{"formula": "tetragonal ScGeNbO6", "sg": "P42nm, no. 102", "xc": "DFT (r2SCAN)", "rms displacement along one axis at 298 K (Sc) [Å]": 0.069, "rms displacement along one axis at 298 K (Ge) [Å]": 0.058, "rms displacement along one axis at 298 K (Nb) [Å]": 0.060, "rms displacement along one axis at 298 K (O) [Å]": 0.072}
{"formula": "monoclinic FeCu4Ge2S7", "sg": "C2, no. 5", "xc": "DFT (r2SCAN)", "rms displacement along one axis at 298 K (Cu) [Å]": 0.119, "rms displacement along one axis at 298 K (Fe) [Å]": 0.099, "rms displacement along one axis at 298 K (Ge) [Å]": 0.087, "rms displacement along one axis at 298 K (S) [Å]": 0.092}